Ge2 Ni5 Rh1 (space group Pbam) by r2SCAN => resistivity–mean free path product along the worst axis 23.9 ×10⁻¹⁶ Ω m², spin polarization of the current -2 %